Simulation summary

Formula, Space group, Method, Result
LiPuSn2Se4, P2/m, r2SCAN+rVV10, magnetic moment per atom 0.00 μ_B/atom
CsK2AlF6, P21/c, DFT (r2SCAN), r2SCAN E_g w/o SOC 7.05 eV
AlSrSi, P6₃/mmc, DFT (r2SCAN), n(Al 3p) per atom summed over filled states 2.5; band center ε_3p − E_F of occupied Al states -3.18 eV; n(Si 3p) per atom summed over filled states 3.5; band center ε_3p − E_F of occupied Si states -2.97 eV
AsOF₃ (arsenic oxytrifluoride), P1, r2SCAN+rVV10 shifted to the HSE06 gap, long-wavelength index of refraction 1.54; ε_∞ 2.37; n(589 nm) 1.55; long-wavelength birefringence 0.062; birefringence at a wavelength of 589 nm 0.066; reciprocal dispersive power 65